Computed values

compound	system	functional	remark	transition-state level, with the zero of energy at the separated reactants [eV]	E_a from the adsorbed state [eV]	E_TS(inhibited) − E_TS(uninhibited), each at its best site [eV]
amorphous SiO2 with 4.1 OH/nm²	reaction O-H* + Mo(cht)(CO)3 → O-Mo(CO)3(cht·H)* (Mo(cht)(CO)3 = tricarbonyl(cycloheptatriene)molybdenum) at a full inhibitor layer of trimethoxy(propyl)silane (bound by Si(nPr)(OMe)3 + H* → SiC5H13O2* + CH4O; 2.8 per nm²), less one molecule per cell,, simulation cell cross-section 1.45 nm²	r2SCAN+rVV10	not checked against measurements; an unconfirmed saddle; one patch of a glass that a learned potential made; the slab has a lower form	0.55	1.50	0.50